First-principles data

LAK predicts that a neutral O interstitial in Nb4Cr4CN3 (Amm2) (24-atom cell, from the pure elements) (remark: doubtful: it includes the strain energy of another functional's geometry) has an E_f of 2.60 eV.